First-principles data

[r²SCAN] hafnium boride (HfB2) [P6/mmm, No. 191], substitutional bismuth impurity at the boron site: Bader charge on Bi = -0.84 e, magnetic moment on the Bi atom = 0 Bohr magnetons, relaxation volume = 23.4 Å^3, shortest Bi-B interatomic distance = 2.15 Å, shortest Bi-Hf interatomic distance = 2.68 Å
[r2SCAN+rVV10] single adsorbed manganese atom on (111)-oriented copper strained 1.5% in biaxial tension: distance to the closest Cu atom at the transition state for the easiest surface hop = 2.41 Å, transition-state height above the clean surface's topmost atom, for the lowest-barrier hop = 1.93 Å, q_Bader(TS), lowest-barrier hop = 0.57 e, absolute Hirshfeld spin moment of the adatom at the saddle point of the easiest hop = 4.87 Bohr magnetons
[r²SCAN] amorphous In-Ga-O with In:Ga = 2:1, In atom (bonded to 5 O; 2.67 Å from the defect) at interstitial H (charge +1; as a hydroxyl; nearest metals Ga at 2.5 Å, In at 2.7 Å, In at 2.8 Å, Ga at 3.1 Å and In at 3.1 Å) (remark: not checked against measurements; a learned potential made the glass; includes a lasting rearrangement of the glass; without the cell's charged background, about 0.2 eV higher per unit of positive charge; with the core hole its sign may differ): ΔEB(In 1s, initial state) with respect to the pristine-film In average = 0.54 eV, change in the atom's initial-state In 1s binding energy on introducing the defect = 0.16 eV
[r2SCAN+rVV10] amorphous La2O3, reaction La-O + NH3 → La-NH2 + H-O of one molecule with one La-O bond, at one 2.34 Å bond picked as typical, with the attacked La bonded to 7 O, and the leaving O to 4 La at angles of 96°, 102° and 102° to the bond (remark: this method missed its lab check on reaction energies; a learned potential made the glass; other bonds change too; the search is unsure in glasses with a metal; the attacked bond doesn't fully break): ΔEr with respect to the isolated gas molecule and the empty glass host (exothermic if < 0) = 0.04 eV
[transition-state theory on PBEsol with r2SCAN+rVV10's prefactor] single Bi atom adsorbed at an A-type, square-microfaceted step of Au(111) (remark: the same calculation in r2SCAN+rVV10 missed its lab check on barriers; the prefactor is assumed, and may be tenfold off; only a scale, as the barrier is under 3 kT): push-out rate per path for descending the step at 100 °C = 9.9e+10 s⁻¹, push-out rate per path for descending the step at 250 °C = 2.2e+11 s⁻¹, push-out rate per path for descending the step at 400 °C = 3.5e+11 s⁻¹
[r2SCAN on HSE06 geometries] ordered Hf0.5Zr0.5O2 [Pc, No. 7], substitutional cobalt impurity at the hafnium site, polar orthorhombic phase, Hf and Zr in alternate (001) planes, charge -3, spin 1, about C1 symmetry, nucleus: O with 1 Hf at 1.98 Å, 1 Zr at 2.04 Å and 1 Co at 2.09 Å, 2.09 Å from the atom with the most spin: CQ(¹⁷O) = -1.84 MHz, net unpaired spin inside the atomic Voronoi polyhedron = 0.015 electrons
[rev-vdW-DF2] clean Ir(111) surface, band of the Ti-N stretch of N bonded to two C and Ti (one mode per cell) at the reacting site after the step Ti(NMe2)4 → Ti(NMe2)3* + NMe2*, 1.0 nm² cell (remark: such values missed their lab check in r2SCAN+rVV10; the product may have lower forms): harmonic frequency = 553 1/cm
[r2SCAN with semicore states] amorphous In-Ga-Zn oxide (In:Ga:Zn = 3:2:1), Ga atom (bonded to 4 O at 1.84 to 1.91 Å), defect-free, quenched sample 5 (remark: such values missed their lab check; a learned potential made the glass): ⁷¹Ga quadrupolar coupling constant C_Q = 16.6 MHz
[harmonic transition-state theory on rev-vdW-DF2] reaction AlH3(N(CH3)3)* → AlH3* + N(CH3)3* on Al/Ni-terminated NiAl(110) precovered with 2.4 dmap per nm², 1.64 nm² cell, dmap: 1-dimethylamino-2-propoxide (remark: this method missed its lab check on clean surfaces' barriers; the layer has a lower arrangement that the search missed; the barrier may be far too high, as the path may not begin at the reactant's lowest pose; any barrier to entering the layer is left out; may be too fast, as any rise to the separated fragments isn't counted): log10 of the probability of reaction per impinging gas molecule at 300 °C, provided the layer does not block it = -0.1
[r2SCAN + T-matrix and Boltzmann transport] 3C-SiC, substitutional indium impurity at the carbon site, charge +1, 2 unpaired electrons, no free-carrier scattering, 1e20 defects/cm³ (remark: this method missed its lab check on dopants that give free carriers; the defect's scattering is probably a little low; leaves out scattering by the defect's spin or reorientation; may not be converged in the phonon mesh; rough, as its electronic state depends on the k-points): LTC at 300 K with a 20 nm boundary MFP = 25.7 W m⁻¹ K⁻¹, LTC at 300 K with a 100 nm boundary MFP = 48.2 W m⁻¹ K⁻¹, LTC at 300 K with a 1000 nm boundary MFP = 68.2 W m⁻¹ K⁻¹
[r2SCAN+rVV10] H-covered Si0.25Ge0.75(001)-2×1, strained to the lattice of Si (−3.0%), reaction H* + H* → H2(g) (recombinative desorption) at neighbouring atoms of two dimers in one row (Si-H and Si-H), 2.36 nm² cell (remark: its k-points omit Γ, so the gap may be too wide; one random arrangement of the alloy): energy of the slab's lowest unoccupied state relative to the vacuum level after reaction and removal of any gas-phase product = -3.87 eV
[HSE06 on r2SCAN geometries] amorphous TeO2 with one added Ru atom, charge +3, Fermi level at mid-gap, mean over cells' lowest sites (remark: not checked against measurements; a learned potential made the glass): incorporation energy relative to an isolated Ru atom = -4.41 eV
[HSE] α-Al2O3, nickel at an interstitial site, charge +2, spin 1, about S6 symmetry, nucleus: Ni with 6 O at 1.97 Å and 2 Al at 2.24 Å, part of the defect and with the most spin (remark: not checked against measurements): CQ(⁶¹Ni) = -0.46 MHz
[rev-vdW-DF2] HI adsorbed on Ru(0001) with a precoverage of 2.9 PF3 nm⁻², 1.02 nm² cell: total net Bader charge summed over the adsorbate atoms = 0.22 e, adsorbate-induced work function change = -0.50 eV, ω_max of the adsorbate (harmonic) = 1809 1/cm
[rev-vdW-DF2 on r2SCAN+rVV10 geometries] porous organosilicate glass (SiCOH) with a CH3:Si ratio of 2:3 (Si27C18O45H54 model), reaction Si-CH3 + CH3OH → Si-OCH3 + CH4 of one molecule with one Si-CH3 bond, at one 1.85 Å bond picked for a low product, with the attacked Si bonded to 3 O and 1 C, and the leaving C to 3 H and 1 Si at angles of 111°, 111° and 112° to the bond (remark: barely checked against measurements; the glass is a bond-switching model; probably about 0.2 eV too low, to judge by coupled cluster on molecules): relative TS energy ΔETS (w.r.t. the gas-phase reactant and guest-free glass) = 1.84 eV, activation energy relative to the molecule's lowest-energy state next to the bond = 2.24 eV
[RPBE//rev-vdW-DF2] Langmuir–Hinshelwood step cyclo[C(CO)CHCHCHCH](a) + O(a) → cyclo[C(CO)CCHCHCH](a) + OH(a) over Pt(111) (remark: not checked against measurements): reaction energy at infinite separation of the adsorbed species = 0.43 eV
[r2SCAN+rVV10] Hf0.5Zr0.5O2 + 6.25 at.% Sr + 12.5 at.% Nb (cation basis), orthorhombic Pbca, antipolar, stress-free, one quasi-random Hf13Zr13Nb4Sr2O64 cell: effective coordination number of niobium = 6.3, mean interatomic distance from Nb to its bonded neighbors = 2.040 Å, effective coordination number of hafnium = 6.8, mean interatomic distance from Hf to its bonded neighbors = 2.135 Å, effective coordination number of zirconium = 6.7, mean interatomic distance from Zr to its bonded neighbors = 2.146 Å
[optB88-vdW//rev-vdW-DF2] Al(N(CH3)2)3 adsorbed on Al/Sc-terminated Al3Sc(111) precovered with 2.5 (Cp) per nm², 2.03 nm² cell (remark: the same calculation in rev-vdW-DF2 missed its lab check on clean surfaces; the surface itself rearranges): energy of adsorption (negative = exothermic) = -1.25 eV, adsorption energy difference from the bare surface (positive if weaker) = 0.88 eV
[r2SCAN with semicore states] amorphous In-Ga-O with In:Ga = 1:1, O atom (bonded to 1 In and 2 Ga at 1.85 to 2.18 Å), defect-free, quenched sample 7 (remark: such values missed their lab check; a learned potential made the glass; the sign means little, as η is near 1): ¹⁷O quadrupole coupling C_Q (eQV_zz/h) = 2.54 MHz
[HISS] indium dangling bond with two As neighbours and one O neighbour plus an added F atom, near an Al2O3/InAs(001) (In-terminated) interface, 0.5 Å into the InAs from interface 2, the lower cation-terminated (001) face of InAs against Al2O3 (remark: one site in one model; a nearby site is lower; a lower state of another sort isn't counted; the site was built around H, so may be tight; a lower structure may be missing; the passivant also bonds to other atoms; includes a wider rearrangement of the stack; not checked against measurements): energy cost of removing the bound F as a free atom with the Fermi energy at the valence band edge Ev of InAs = 3.93 eV, binding energy with respect to free atomic fluorine for a mid-gap Fermi level in InAs (positive means favourable) = 4.21 eV, fluorine binding energy referenced to the isolated atom in the n-type limit (Fermi energy at the CBM of InAs, positive if favorable) = 4.48 eV
[ωB97X-D3(BJ)] insertion SiH3N(CH3)2(g) + GeH2(g) → CH3N(CH3)SiH2GeH3(g): 298 K reaction entropy at 1 bar = -154.6 J/(mol K), vibrational zero-point term in ΔrH = 12.3 kJ/mol
[r²SCAN] amorphous multicomponent oxide with In, Ga and Zn cations in a mole ratio of 1:3:6, O atom (of a hydroxyl; neighbours Ga at 1.89 Å (which has 4 O), Zn at 2.14 Å (5 O), In at 2.27 Å (5 O); H at 1.005 and 2.28 Å; 1.0 Å from the defect) at two interstitial H from a split H2 (charge 0; as one H on metal and a hydroxyl; the metals nearest to either H are Zn at 1.7 Å, Zn at 1.8 Å, Ga at 2.3 Å, Zn at 2.5 Å and In at 2.7 Å) (remark: not checked against measurements; a learned potential made the glass; with the core hole its sign may differ): ΔEB(O 1s, initial state) with respect to the pristine-film O average = 1.34 eV, change in the atom's initial-state O 1s binding energy on introducing the defect = 1.71 eV
[PBEsol ΔSCF on HSE06 geometries] fully strained Si0.5Ge0.5 on Si(001), Ge atom (bonded to 1 Si at 2.40 Å and 2 Ge at 2.44 to 2.58 Å; 2.1 Å from the defect's centre; 6.3 Å into the Si0.5Ge0.5 from the interface) at a Si vacancy (charge 0; 4.9 Å into the Si0.5Ge0.5 from the interface) in a stack (remark: atoms' shifts narrowly missed their lab check; one small model of the interface): Ge 2p core-level shift relative to the mean binding energy inside defect-free Si0.5Ge0.5 = -0.20 eV, Ge 2p core-level shift in the initial-state approximation, relative to the average for atoms inside the Si0.5Ge0.5 in the absence of the defect = 0.04 eV, total Ge 2p BE shift minus its initial-state part (ref. mean line inside defect-free Si0.5Ge0.5) = -0.24 eV
[r2SCAN+rVV10] cation-codoped polar orthorhombic HfO2 containing Sc (6.25% of cation sites) and Mo (3.12% of cation sites), stress-free, one quasi-random Hf29Sc2MoO64 cell, uniform polarization reversal with oxygen crossing the cation planes, through Pbcm: average displacement of the anions with respect to the cations = 0.692 Å, average dynamical charge per anion along the switching path = -2.04 e
[harmonic transition-state theory on RPBE//rev-vdW-DF2] elementary step Al(N(CH3)2)(Cp)* → Al(N(CH3)2)* + (Cp)* on the mixed Al/Co termination of CoAl(110) (remark: an adsorbate's ring lies on the surface, and has nearly left its metal): log10 of the forward rate coefficient in s⁻¹ at 200 °C = 10.7, log10 of the forward rate coefficient in s⁻¹ at 300 °C = 11.2, log10 of the forward rate coefficient in s⁻¹ at 400 °C = 11.6
[RPBE//rev-vdW-DF2] reaction Ta(NH2)Cp2* → TaCp2* + NH2* on N-terminated ε-TaN(10-11) (remark: this method puts whole depositions too far uphill): reaction energy at infinite separation of the adsorbed species = -1.03 eV
[r²SCAN] monoclinic HfO2 [P21/c], F on O's site next to Ti on Hf's site, on the O site with 3 Hf neighbours at a mean 2.08 Å, net spin 0 μB at charge +1 and 1 μB at charge 0, in a metastable form at charge 0 (remark: the host also self-traps holes; such values missed their lab check): emission linewidth at 0 K for hole capture by the 0 charge state = 0.53 eV
[r2SCAN+rVV10//rev-vdW-DF2] H2 adsorbed on Rh(111) with a precoverage of 4.0 CHC nm⁻², 1.01 nm² cell (remark: the same calculation in rev-vdW-DF2 missed its lab check on clean surfaces; the surface itself rearranges; an adsorbed state may be short-lived; the slab's lower magnetic state isn't used): energy of adsorption (negative = exothermic) = -0.45 eV
[rev-vdW-DF2//r2SCAN+rVV10] I-covered Al(100) at a coverage of 0.8 I atoms/nm², starting from the clean surface, removal of one surface atom as Al(g), 1.27 nm² cell (remark: not checked against measurements; an upper bound): E_removal (easiest site found, any ligands from the surface) = 3.36 eV
[rev-vdW-DF2] inward diffusion of P at the TiN(100) surface, 1.4 P atoms/nm², from its most stable site on the surface to that 2.15 to 4.3 Å deep (remark: not checked against measurements; the saddle leads to a state with a displaced host atom): overall energy barrier without zero-point correction = 9.35 eV, ZPE-corrected barrier minus uncorrected barrier = 0.02 eV, pre-exponential factor at 300 °C = 1.2e+12 s⁻¹
[r²SCAN] amorphous Ga-Zn-O with Ga:Zn = 1:5, Zn atom (bonded to 4 O; 3.82 Å from the defect) at an O vacancy holding one H (charge -1; as H on metal; the missing O was bonded to 4 Zn; nearest metals Zn at 1.6 Å, Zn at 1.8 Å, Zn at 1.8 Å, Zn at 2.5 Å and Zn at 3.4 Å) (remark: such values missed their lab check; a learned potential made the glass; metals trap two of the electrons, and in HSE06 such forms are almost never as stable as charge +1): ⁶⁷Zn NQCC (C_Q) = -14.5 MHz, asymmetry parameter η of the electric field gradient tensor = 0.50
[LAK on r2SCAN geometries] amorphous In-Zn oxide (In:Zn = 1:2), In atom (bonded to 5 O at 2.04 to 2.47 Å), defect-free, quenched sample 4 (remark: such values missed their lab check, which had only other elements; a learned potential made the glass): ¹¹⁵In NMR quadrupolar coupling parameter C_Q = 187 MHz